[DFT (r2SCAN)] orthorhombic ZrSi2 (No. 63), Zr_{i} defect (remark: not checked against measurements; a lower path may exist): migration volume along b = 2.5 Å³, ν0 (Vineyard), b-axis hop = 80 THz